Calculated properties

When the (001) facet of SrSeO4 (strontium selenate) in I4_1/a, #88 (6.1 Å slab) is calculated with HSE03, the calculated Eg is 5.5 eV.